Calculated properties

Calculations on ZrHfO2STe (space group P2_1) with B3LYP (remark: doubtful: it includes the strain energy of another functional's geometry) yield an enthalpy of mixing ΔH_mix from the P21 end members Zr2O2STe and Hf2O2STe of 0.897 meV/atom.